crystal; space group; method; result; experimental value
tetragonal ordered Cd0.2Mg0.8O; I-4m2; r²SCAN+rVV10; electron effective mass 0.40 m_e; -
cubic ruthenium monosilicide; F-43m; LDA; formation energy from the elements 0.37 eV atom⁻¹; RuSi (phase not stated): formation enthalpy -84.098 kJ/mol, or -0.43581 eV/atom